Computed values

HSE03 run on CsRbPdS2 (#44), (100) facet, 11.0 Å thick film finished: ionization energy = 2.52 eV